Sr3La2CoFe4O15 (R-3m) was studied in r²SCAN+U, where its site-resolved magnetic moment (Co) equals 1.86 μ_B.

Within r²SCAN+U, Ba3Fe2ScO8 (P2/c) is found to have a site-resolved magnetic moment (Fe) of 3.45 μ_B and a site-resolved magnetic moment (Sc) of 0.05 μ_B.

Within r²SCAN+rVV10, rhombohedral PaHCl (R-3m) is found to have a site-resolved magnetic moment (Pa) of 0.53 μ_B.

tetragonal VNiRhPd (I-4m2) was studied in r2SCAN, where its site-resolved magnetic moment (V) equals -0.76 μ_B, its site-resolved magnetic moment (Ni) equals 0.61 μ_B, its site-resolved magnetic moment (Rh) equals 0.36 μ_B and its site-resolved magnetic moment (Pd) equals 0.15 μ_B.

rhombohedral Cs3PaPu3Se8 (R-3m) was studied in r²SCAN+rVV10, where its site-resolved magnetic moment (Pa) equals 0.92 μ_B and its site-resolved magnetic moment (Pu) equals 4.85 μ_B.

Within r2SCAN, orthorhombic Co4RhPt (Cmcm) is found to have a site-resolved magnetic moment (Rh) of 0.87 μ_B and a site-resolved magnetic moment (Pt) of 0.41 μ_B.

tetragonal MgTiPdIn (P4mm) was studied in r2SCAN, where its site-resolved magnetic moment (Ti) equals 0.76 μ_B and its site-resolved magnetic moment (Pd) equals 0.07 μ_B.

Within r2SCAN, orthorhombic ScTiCo2Sb2 (Pmn2_1) is found to have a site-resolved magnetic moment (Ti) of -0.06 μ_B.

RbNaNpCl6 (P-31c) was studied in r²SCAN+U, where its site-resolved magnetic moment (Np) equals 2.88 μ_B.

PbCrF4 (I4/mcm) was studied in r²SCAN+U, where its site-resolved magnetic moment (Cr) equals 3.06 μ_B.

Within r2SCAN, Y2Ni (C2/m) is found to have a site-resolved magnetic moment (Ni) of 0.06 μ_B.

Within r2SCAN, monoclinic Sr4GeSb (C2/c) is found to have a site-resolved magnetic moment (Sb) of 0.03 μ_B.